## α-cristobalite SiO2(101) with 4.9 single silanols per nm², band of the symmetric C-H stretch of CH3 bonded to O (one mode per cell) at the reacting site after the step O-H* + Hf(MeCp)2Me(OMe) → O-Hf(MeCp)Me(OMe)* + MeCpH, 1.6 nm² cell
PBEsol results
remark: the product may have lower forms
mean internuclear distance r of the bonds taking part in the stretch: 1.106 Å